pristine W(110), surface W atom (bonded to 10 W, and to Cl of the adsorbate; level with the adsorbate-free surface's top heavy atom; one of 4 alike) beside reacted TiCl4 (split into Cl2Ti (on W) and 2 × Cl (on W)), at a coverage of 0.88/nm² | r2SCAN+rVV10 (remark: other products may be lower) | smallest bond length d(W–W): 2.68 Å | largest bond length d(W–W): 3.18 Å | W–Cl(ads) bond length: 2.49 Å